Computed values

optB88-vdW//r²SCAN+rVV10 predicts that MoOCl4 adsorbed on hydroxylated monoclinic ZrO$_2$($\bar{1}$11) with 4.5 bridging OH nm⁻² (1.33 nm² surface unit cell) (remark: not checked against measurements; includes a rearrangement of the surface) has an adsorption energy of the intact molecule, negative when bound of -2.21 eV. transition-state theory on r²SCAN+rVV10 gives the reaction HfCp(NMe2)3 → C11H22HfN3* + H* (by C-H scission; HfCp(NMe2)3 = (cyclopentadienyl)tris(dimethylamido)hafnium) at a full inhibitor layer of trimethylamine (bound by NMe3 → C3H8N* + ½ H2; 3.4 per nm²) on bare W(110) surface (in-plane cell area 1.48 nm², pressure of the gas 10 Pa) (remark: not checked against measurements; the inhibitors move aside, over an unknown barrier; with estimated vibrations) an Arrhenius parameter E$_a$ for the rate constant from the adsorbed state at 250 °C of 1.46 eV, a log10 of the pre-exponential factor for the reaction from the adsorbed state in s⁻¹ at 250 °C of 8.2, a log k (base 10, k in s⁻¹) for the surface reaction from the adsorbed state at 250 °C of -5.9 and a log10 of the reactive uptake coefficient at 250 °C of -18.7. HSE06 ΔSCF on r²SCAN+rVV10 geometries gives a C atom (bonded to 2 H, N and C) of gaseous (3-dimethylaminopropyl)dimethylindium (InMe2(dmp)) (isolated, in vacuum) (remark: its lab check passed, but lacked some of these elements) a C 1s binding energy (referenced to the vacuum level, calibrated to one measured line) of 291.44 eV and a C 1s core-level shift with respect to C bound to 4 H atoms in gaseous CH$_4$ of 0.60 eV. PBEsol predicts that BaTiO$_3$ with the perovskite structure ((110) film, 0% epitaxial strain, R3m structure, pseudocubic cell with a ≤ b) (remark: not checked against measurements) has a unit-cell dimension a of 3.992 Å, a lattice constant b of 3.992 Å, a c-axis lattice constant of 3.990 Å, a volume per formula unit of 63.60 Å³, an average bond angle at the anions bridging octahedra of 172.4 ° and a maximum angular distortion of the unit cell from 90° of 0.1 °. PBEsol gives the asymmetric 46.8° grain boundary (1 -12 8)/(14 -3 2) (Σ19) in bcc Mo (remark: not checked against measurements) a GBE of 2.24 J/m^2. r²SCAN+rVV10 predicts that CH$_2$F$_2$(ads) on β-Si$_3$N$_4$(0001), surface termination 6.0 NH$_2$/nm² + 6.0 NH/nm² (0.67 intact molecules per nm²) has a shortest nonbonded H···N distance between adsorbate H and surface N of 2.62 Å, a largest C-F bond length change upon adsorption of 0.008 Å and a largest C-H bond length change upon adsorption of -0.005 Å. r²SCAN+rVV10 predicts that interstitial B in cristobalite-like GeSe2 (I-42d) has a Bader charge of the B atom in charge state 0 of 0.65 e and a Bader charge of the B atom in charge state -1 of 0.65 e. transition-state theory on HSE06-D3(BJ)//r²SCAN+rVV10 predicts that the reaction Ru(tmm)(CO)3 → Ru(tmm)(CO)2* + CO (Ru(tmm)(CO)3 = tricarbonyl(trimethylenemethane)ruthenium) at a full inhibitor layer of butylphosphonic acid (bound by BuPO3H2 + OH* → PC4H10O3* + H2O; 3.4 per nm²) on amorphous SiO$_2$ surface bearing 4.1 OH groups per nm² (in-plane cell area 1.45 nm², pressure of the gas 10 Pa) (remark: not checked against measurements; from a constrained structure, not a true saddle; one patch of a glass that a learned potential made; the slab has a lower form; with estimated vibrations) has a log k (base 10, k in s⁻¹) for the surface reaction from the adsorbed state at 250 °C of -23.9. HSE06 gives a vacancy of O in rutile GeO2 (P42/mnm) (charge +1, spin 1/2, about C2v symmetry, nucleus: Ge with 6 O at 1.87 to 1.91 Å, 3.42 Å from the atom with the most spin, mean of 4 alike) (remark: this charge is never the stable one; the isotropic part lacks core polarization) a ⁷³Ge A-tensor principal component with the smallest absolute value of -10.3 MHz, a principal HFCC A(⁷³Ge), intermediate in magnitude of -10.4 MHz and a principal ⁷³Ge HFCC of greatest magnitude of -11.2 MHz. RPBE at r²SCAN's lattice gives a nearest-neighbor C$_{Si}$–C$_{Si}$ pair in 4H-SiC (P6$_3$mc, #186) (4H polytype, charge +2, C1 symmetry, local vibrational mode: the 3rd highest of 4 found about its light atoms) (remark: the structure may be metastable in r2SCAN; the structure changed as it relaxed; further local modes may be missing; may lie within the host's longitudinal optical band) a harmonic vibrational frequency of 1000 cm-1. a collision-limit estimate on ωB97M(2)//PBE0-D3(BJ) gives the gas-phase reaction Rh(iPr-amd)(chd) → Rh(chd) + iPr-amd (chd: 1,3-cyclohexadiene, iPr-amd: N,N'-diisopropylacetamidinato) (remark: not checked against measurements; far from the other functionals; a structure keeps a stray imaginary mode) a log10 of the upper limit to the high-pressure-limit rate constant (s⁻¹) at 200 °C of -28.3, a log10 of the upper limit to the high-pressure-limit rate constant (s⁻¹) at 300 °C of -19.6 and a log10 of the upper limit to the high-pressure-limit rate constant (s⁻¹) at 400 °C of -13.5. rev-vdW-DF2//r²SCAN+rVV10 predicts that the reaction BuSH → SBu* + H* (by S-H scission, opening one of the surface's Si-Si bonds; BuSH = butanethiol) on Si(100)-(2×1) with two H per dimer, one on each dimer atom (1.18 nm² surface unit cell) (remark: not checked against measurements) has a reaction energy with the products still adsorbed, referenced to the separated reactants of -0.83 eV. a collision-limit estimate on ωB97M(2)//PBE0-D3(BJ) gives the gas-phase reaction BCl3(SMe2) → BCl3 + Me2S (remark: not checked against measurements; at the collision or kT/h limit) a log10 of the upper limit to the high-pressure-limit rate constant (s⁻¹) at 400 °C of 13.1. optB88-vdW//rev-vdW-DF2 predicts that adsorbed PF$_3$ on Ru(0001) with preadsorbed CO at 5.7 per nm² (1.59 nm² surface supercell) (remark: the same calculation in rev-vdW-DF2 missed its lab check on clean surfaces) has an adsorption energy (negative values indicate binding) of -1.66 eV. ωB97M-V//PBE0-D3(BJ) gives the gas-phase reaction NiI2 + H2 → NiHI + HI (remark: not checked against measurements) a ΔH_298K for the reaction of 147.5 kJ/mol, a reaction Gibbs energy, Δ$_r$G, at T = 298 K and p = 1 bar of 134 kJ/mol, a reaction Gibbs energy, Δ$_r$G, at T = 500 K and p = 1 bar of 124 kJ/mol and a reaction Gibbs energy, Δ$_r$G, at T = 700 K and p = 1 bar of 113 kJ/mol. B2GP-PLYP-D3(BJ)//ωB97X-D3(BJ) predicts that the Cl-loss channel forming InF⁻ in DEA to gaseous InFCl (remark: not checked against measurements) has a reaction threshold energy from thermochemistry at 0 K of 1.46 eV.